We ran WC on fcc rhodium and found that its near-Fermi-level density of states (DOS, window half-width ≈ 0.2 eV) is 1.353 states/eV per atom and its ⟨v_F⟩ is 5.904 10⁵ m/s.

We ran GGA-PBE on the (11-20) surface plane of PtSeTe (No. 156) (5.9 Å thick) and found that its near-Fermi-level density of states (DOS, window half-width ≈ 0.2 eV) is 0.328 states/eV per atom.

When the (100) surface of InBi (P4/nmm) (14.7 Å film) is calculated with GGA-PBEsol (remark: doubtful), the near-Fermi-level density of states (DOS, window half-width ≈ 0.2 eV) is 0.475 states/eV per atom.

We ran GGA-PBEsol on the (001) surface of CrB (Cmcm) (11.6 Å film) and found that its near-Fermi-level density of states (DOS, window half-width ≈ 0.2 eV) is 0.727 states/eV per atom and its spin polarisation of the electronic states near the Fermi level is 7.47 %.

We ran LDA on the (110) surface plane of Li-Sc-Pt compound LiSc2Pt (No. 225) (4.6 Å thick) and found that its near-Fermi-level density of states (DOS, window half-width ≈ 0.2 eV) is 1.376 states/eV per atom.

We ran GGA-PBE on the (001) surface of Ni3Sn4 (C2/m) (9.9 Å film) and found that its near-Fermi-level density of states (DOS, window half-width ≈ 0.2 eV) is 0.556 states/eV per atom.

We ran GGA-PBE on the (11-20) surface plane of Ta-Al compound TaAl (No. 187) (7.3 Å thick) and found that its near-Fermi-level density of states (DOS, window half-width ≈ 0.2 eV) is 0.667 states/eV per atom.

We ran LDA on the (110) surface plane of L10 MgIn (4.6 Å thick) (remark: doubtful: the k-mesh, or the interpolation on it, may be too coarse) and found that its near-Fermi-level density of states (DOS, window half-width ≈ 0.2 eV) is 0.499 states/eV per atom.

When molybdenum tungsten silicide (MoWSi4) (No. 65) is calculated with LDA (remark: doubtful), the near-Fermi-level density of states (DOS, window half-width ≈ 0.2 eV) is 0.085 states/eV per atom.

When the (001) surface plane of Co-Ni compound CoNi (No. 227) (6.9 Å thick) is calculated with rev-vdW-DF2, the near-Fermi-level density of states (DOS, window half-width ≈ 0.2 eV) is 1.320 states/eV per atom, the spin polarisation of the electronic states near the Fermi level is -71.32 % and the maximum spin magnetic moment on a single atom is 1.812 μ_B.

When the (100) surface plane of calcium cobalt arsenide (CaCo2As2) (No. 139) (6.0 Å thick) is calculated with GGA-PBE, the near-Fermi-level density of states (DOS, window half-width ≈ 0.2 eV) is 0.820 states/eV per atom and the maximum spin magnetic moment on a single atom is 0.000 μ_B.

We ran GGA-PBEsol on the (110) surface plane of L10 NiFe (5.3 Å thick) and found that its near-Fermi-level density of states (DOS, window half-width ≈ 0.2 eV) is 1.028 states/eV per atom, its spin polarisation of the electronic states near the Fermi level is -58.01 % and its maximum spin magnetic moment on a single atom is 2.923 μ_B.

When diyttrium carbide electride is calculated with LDA, the near-Fermi-level density of states (DOS, window half-width ≈ 0.2 eV) is 0.954 states/eV per atom and the ⟨v_F⟩ is 2.148 10⁵ m/s.

We ran LDA on the Zr-Pt-Zn compound Zr4PtZn (No. 12) and found that its near-Fermi-level density of states (DOS, window half-width ≈ 0.2 eV) is 0.697 states/eV per atom.

When the (111) surface plane of Pt-Hg compound Pt3Hg (No. 221) (9.2 Å thick) is calculated with GGA-PBEsol, the near-Fermi-level density of states (DOS, window half-width ≈ 0.2 eV) is 1.054 states/eV per atom.

We ran GGA-PBEsol on the (11-20) surface plane of Hf-Ga compound HfGa (No. 187) (7.8 Å thick) and found that its near-Fermi-level density of states (DOS, window half-width ≈ 0.2 eV) is 0.851 states/eV per atom.

We ran GGA-PBEsol on the (010) surface plane of hafnium titanium nitride (HfTiN) (No. 65) (15.0 Å thick) and found that its near-Fermi-level density of states (DOS, window half-width ≈ 0.2 eV) is 0.752 states/eV per atom.

We ran LDA on a sheet of GeGa2Te4 (R3m) (2 layers) (remark: doubtful: the k-mesh, or the interpolation on it, may be too coarse) and found that its near-Fermi-level density of states (DOS, window half-width ≈ 0.2 eV) is 0.236 states/eV per atom.

We ran r²SCAN on the Ti-Cd compound TiCd (No. 129) and found that its near-Fermi-level density of states (DOS, window half-width ≈ 0.2 eV) is 0.541 states/eV per atom and its ⟨v_F⟩ is 3.841 10⁵ m/s.

When the (010) surface plane of hafnium titanium silicide (HfTiSi4) (No. 38) (7.2 Å thick) is calculated with GGA-PBEsol, the near-Fermi-level density of states (DOS, window half-width ≈ 0.2 eV) is 0.693 states/eV per atom.

When Fe2AsI (P4mm) is calculated with PBE+rVV10L, the near-Fermi-level density of states (DOS, window half-width ≈ 0.2 eV) is 0.572 states/eV per atom, the ⟨v_F⟩ is 3.115 10⁵ m/s, the spin polarisation of the electronic states near the Fermi level is -8.26 % and the maximum spin magnetic moment on a single atom is 2.284 μ_B.

When the (110) surface plane of Ag-Cu-In compound AgCuIn4 (No. 67) (9.4 Å thick) is calculated with r2SCAN+SOC, the near-Fermi-level density of states (DOS, window half-width ≈ 0.2 eV) is 0.397 states/eV per atom.

When the (101) surface plane of TiSb2 (titanium diantimonide) (No. 140) (4.3 Å thick) is calculated with LDA, the near-Fermi-level density of states (DOS, window half-width ≈ 0.2 eV) is 0.940 states/eV per atom.

We ran GGA-PBEsol on the (100) surface plane of Ir-Pd compound Ir2Pd (No. 139) (4.1 Å thick) and found that its near-Fermi-level density of states (DOS, window half-width ≈ 0.2 eV) is 1.879 states/eV per atom.

We ran r²SCAN on a (110) film of Ni-Pd compound NiPd (t_film ≈ 8 Å, surface ∥ parent {100}_cubic, outermost Ni → Co) and found that its near-Fermi-level density of states (DOS, window half-width ≈ 0.2 eV) is 1.125 states/eV per atom, its spin polarisation of the electronic states near the Fermi level is -73.76 % and its maximum spin magnetic moment on a single atom is 2.293 μ_B.

When the (100) surface plane of manganese cobalt nickel phosphide (Mn2CoNiP2) (No. 31) (3.4 Å thick) is calculated with GGA-PBEsol, the near-Fermi-level density of states (DOS, window half-width ≈ 0.2 eV) is 0.714 states/eV per atom, the spin polarisation of the electronic states near the Fermi level is -11.26 % and the maximum spin magnetic moment on a single atom is 3.096 μ_B.

We ran GGA-PBE on a (110) film of Na-Y-Ag-In compound NaYAgIn (thickness ≈ 8 Å, Tl substituted for the outermost In) and found that its near-Fermi-level density of states (DOS, window half-width ≈ 0.2 eV) is 0.819 states/eV per atom.

When the (11-20) surface plane of ZnSnSb2 (zinc tin antimonide) (No. 160) (6.7 Å thick) is calculated with GGA-PBEsol, the near-Fermi-level density of states (DOS, window half-width ≈ 0.2 eV) is 0.484 states/eV per atom.

We ran r²SCAN on the (100) surface of D023 ZrAl3 (I4/mmm) (6.0 Å film) and found that its near-Fermi-level density of states (DOS, window half-width ≈ 0.2 eV) is 0.612 states/eV per atom.

We ran WC on a (0001) film of TaGe2 (tantalum digermanide) (thickness ≈ 9 Å, As substituted for the outermost Ge) and found that its near-Fermi-level density of states (DOS, window half-width ≈ 0.2 eV) is 0.411 states/eV per atom.

We ran r2SCAN+D3(BJ) on the (010) surface plane of zirconium titanium nitride (ZrTi3N4) (No. 12) (7.6 Å thick) and found that its near-Fermi-level density of states (DOS, window half-width ≈ 0.2 eV) is 0.490 states/eV per atom.

When the (010) surface of FeB4 (Pnnm) (10.5 Å film) is calculated with GGA-PBEsol (remark: doubtful), the near-Fermi-level density of states (DOS, window half-width ≈ 0.2 eV) is 0.256 states/eV per atom.